Task: estimate the GW (G₀W₀@PBE) result for ZnF2 [P3121].
Answer: calculated band-gap energy 7.53 eV
Measurements on ZnF2 (P42/mnm) find a band gap of 7.0 eV.